Formula; Symmetry; Case; Theory; Remark; Result
α-Fe; -; uniaxial strain ∥ [001]: -2.4%; EAM (force field); -; "E_strain 2.731 meV/atom; uniaxial stress σ (positive in tension) -3.013 GPa"
In7N2P3As2; Cm; -1% biaxial strain in the (010) plane; MACE-MPA-0+D3(BJ) (machine-learned potential); -; "E_strain 1.848 meV/atom; mean in-plane normal stress in the tension-positive convention -1.285 GPa"
InN; F-43m; -1% biaxial strain in the (001) plane; PBE+D3(BJ); -; "E_strain 1.278 meV/atom; mean in-plane normal stress in the tension-positive convention -1.309 GPa"
Si6Ge5C; Cm; +3.6% shear strain between [001] and [010]; GFN1-xTB (tight binding); -; "E_strain 4.133 meV/atom; shear stress τ 1.791 GPa"
orthorhombic CoB; #62; uniaxial strain ∥ [100]: +1%; PET-OMAD-S (machine-learned potential); -; "E_strain 0.703 meV/atom; uniaxial stress σ (positive in tension) 2.998 GPa"
Mo2Fe; Fmmm; +3% uniaxial strain along [001], other dimensions held; EAM (force field); -; "E_strain 12.41 meV/atom; uniaxial stress σ (positive in tension) 8.966 GPa"
monoclinic ordered W0.25Mo0.75O3; #6; biaxially strained by +1.2% in the (001) plane; rVV10; -; "E_strain 2.657 meV/atom; mean in-plane normal stress in the tension-positive convention 2.662 GPa"
trigonal In2CrO6; #162; uniaxial strain ∥ [0001]: +1.5%; MACE-MPA-0+D3(BJ) (machine-learned potential); -; "E_strain 1.204 meV/atom; uniaxial stress σ (positive in tension) 2.194 GPa"
monoclinic MgSn5O6; #8; uniaxial strain ∥ [010]: +2.4%; CHGNet 0.3.0 (machine-learned potential); -; "E_strain 3.048 meV/atom; uniaxial stress σ (positive in tension) 2.034 GPa"
ZrNCl; -; freestanding sheet, uniaxial strain εyy = +0.75%, y in-plane and ⊥ shortest lattice vector; GGA-PBEsol; -; "E_strain 0.327 meV/atom; uniaxial membrane stress (negative in compression) 0.949 N/m"
rhombohedral IrCo3GeSi3; #146; uniaxial strain ∥ [11-20]: +2%; GGA-PBEsol; -; "E_strain 3.479 meV/atom; uniaxial stress σ (positive in tension) 4.764 GPa"
orthorhombic MgScGe2; #38; biaxially strained by -0.8% in the (001) plane; PET-OMAD-S (machine-learned potential); -; "E_strain 1.242 meV/atom; mean in-plane normal stress in the tension-positive convention -1.360 GPa"
HfVN2; P4/mmm; -2.4% uniaxial strain along [100]; GGA-PBE; "not the ground state; doubtful"; E_strain 7.607 meV/atom
WO3; P4/nmm; +1.6% biaxial strain in the (001) plane, other dimensions held; WC; -; "E_strain 12.43 meV/atom; mean in-plane normal stress in the tension-positive convention 8.596 GPa"
rock-salt TiN; Fm-3m; +1.5% biaxial strain in the (110) plane; MACE-MPA-0 (machine-learned potential); -; "E_strain 6.507 meV/atom; mean in-plane normal stress in the tension-positive convention 7.152 GPa"
trigonal In2Ga5AlN8; #156; biaxially strained by -1.6% in the (0001) plane; PET-OMAD-S (machine-learned potential); -; "E_strain 6.946 meV/atom; mean in-plane normal stress in the tension-positive convention -5.847 GPa"
rhombohedral ordered Sn0.25Si0.75; #160; ε = +3% along [0001], all other strain components zero; GGA-PBE; -; "E_strain 9.659 meV/atom; uniaxial stress σ (positive in tension) 4.215 GPa"
tetragonal ordered Ta0.5Nb0.5S4; #89; applied [100]–[001] shear of +2.4%; PET-MAD-S 1.6 (machine-learned potential); -; "E_strain 1.540 meV/atom; shear stress τ 1.063 GPa"
monoclinic Hf2TiGeO8; #3; uniaxial strain ∥ [001]: -1.5%; r²SCAN; -; "E_strain 1.258 meV/atom; uniaxial stress σ (positive in tension) -1.837 GPa"
1T-SnSe2; -; biaxially strained by -1% in the (0001) plane; LDA+SOC; -; "E_strain 1.797 meV/atom; mean in-plane normal stress in the tension-positive convention -1.182 GPa"
rhombohedral Al2O3; #148; uniaxial strain ∥ [0001]: +2%; GGA-PBEsol; -; "E_strain 3.285 meV/atom; uniaxial stress σ (positive in tension) 6.219 GPa"
trigonal Ga3Al3P5As; #156; biaxially strained by +1% in the (0001) plane; GFN1-xTB (tight binding); -; "E_strain 1.974 meV/atom; mean in-plane normal stress in the tension-positive convention 1.424 GPa"
cubic NaTaO3; #221; applied [110]–[001] shear of +3%; r²SCAN+SOC; -; "E_strain 2.946 meV/atom; shear stress τ 2.570 GPa"
rhombohedral LuGa2AlS6; #146; biaxially strained by +1.5% in the (0001) plane; MACE-MPA-0+D3(BJ) (machine-learned potential); -; "E_strain 4.538 meV/atom; mean in-plane normal stress in the tension-positive convention 2.489 GPa"